formula, space group, case, method, remark, axial hyperfine parameter b of ⁹¹Zr (defined by A∥ = a + 2b) [MHz]
monoclinic zirconium(IV) oxide, "P21/c, monoclinic", "silicon substituting for zirconium paired with strontium substituting for zirconium (SiZr–SrZr), charge -1, spin 1/2, about C1 symmetry, nucleus: Zr with 7 O at 2.08 to 2.27 Å, 2.27 Å from the atom with the most spin", HSE06 hybrid DFT, this charge is never the stable one; the isotropic part lacks core polarization, -0.41